Simulation summary

compound  system  functional  remark  quadrupole coupling C_Q of ¹⁷O [MHz]
low-density amorphous structure of InGaZnO<sub>4</sub> at 5.53 grams per cubic centimetre  O atom (bonded to 2 In, 1 Ga and 1 Zn; 3.59 Å from the defect) at an O vacancy (charge +2; the missing O was bonded to 2 In and 1 Zn; nearest metals Zn at 2.8 Å, In at 2.9 Å, Zn at 3.2 Å, In at 3.3 Å and Ga at 3.6 Å)  HSE06 on r2SCAN geometries  such values missed their lab check; a learned potential made the glass  -2.66